Simulation summary

Compound  Symmetry  System  Theory  Remark  Result
AgGa<sub>4</sub>Al<sub>3</sub> (010) surface  C2/m  5.8 Å film  HSE06 hybrid DFT  -  density of states N(E) averaged over approximately E<sub>F</sub> ± 0.2 eV 0.303 states/eV per atom
Sc<sub>5</sub>Rh<sub>4</sub>Sn (110) surface  P4/mmm  8.9 Å film  DFT (PBEsol)  -  work function Φ 3.9 eV
L12-ordered Au<sub>3</sub>Cu  -  -  HISS  -  density of states N(E) averaged over approximately E<sub>F</sub> ± 0.4 eV 0.232 states/eV per atom
Nb<sub>2</sub>CrMo<sub>3</sub>  R-3m  -  r2SCAN meta-GGA  -  density of states N(E) averaged over approximately E<sub>F</sub> ± 0.4 eV 1.021 states/eV per atom; ΔH<sub>mix</sub> relative to NbCr<sub>2</sub> (Fd-3m) and NbMo<sub>2</sub> (Fd-3m) 17.32 meV/atom
PbAt<sub>2</sub>  R-3m  freestanding sheet, 1 layer  rev-vdW-DF2  -  energy of cleavage 0.2 J m⁻²
Ni2Ge3O8  C2/m  (110) surface, 4.9 Å film  HSE06 hybrid DFT  -  net magnetization 0.3 μB per atom
ordered In<sub>0.875</sub>Ga<sub>0.125</sub>Se  -  neutral vacant In site (site 1 of 3) in a sheet, 32-atom cell  r²SCAN+D3(BJ)-ATM  -  calculated largest spacing between adjacent energy levels near the Fermi level 0.358 eV; calculated energy gap between occupied and unoccupied states 0.000 eV
wurtzite BeO  P63mc  Ni substituting for Be, 1 in 36  PBEsol+DMFT  -  largest long-lived d-shell local moment in the paramagnetic state 1.877 μ_B; max. instantaneous d moment 1.912 μ_B
CaAg<sub>2</sub>Se<sub>2</sub> (11-20) surface  P-3m1  8.6 Å film  HSE06 hybrid DFT  -  electron affinity (EA) 3.4 eV
Ni<sub>3</sub>Ga<sub>7</sub>  Im-3m  neutral vacant Ga site (7-fold site), 40-atom cell, Ga-rich  r2SCAN meta-GGA  -  formation energy E<sub>f</sub> 1.9 eV
Sc<sub>4</sub>PtAu<sub>2</sub>Zn (11-20) surface  R-3m  7.0 Å film  r2SCAN meta-GGA  -  work function Φ 3.7 eV
TiMoSeTe<sub>3</sub>  C2/m  -  r²SCAN+rVV10  -  average interlayer distance d 6.686 angstrom
CdHgTe2  P21/c  -  DFT-LDA  -  directionally averaged hole effective mass (harmonic mean) 0.249 mₑ
cobalt digermanide (101) surface  I4/mcm  7.5 Å film  r2SCAN meta-GGA  -  work function Φ 4.7 eV
MnIr3Al2  P-3m1  (10-10) surface, 3.7 Å film  HSE06 hybrid DFT  doubtful: it includes the strain energy of another functional's geometry  surface energy γ 2.9 J m⁻²
Ga<sub>4</sub>Al<sub>4</sub>N<sub>7</sub>As  Cm  -  HSE06 hybrid DFT  -  E<sub>f</sub> -0.7 eV/atom